Computed values

PBEsol gives an isolated Cu adatom at an Ni-alloyed A-type step edge on Cu(111) (Ni in alternate edge sites) (remark: the added element's arrangement is assumed) an energy at the step's foot relative to the terrace of -0.766 eV.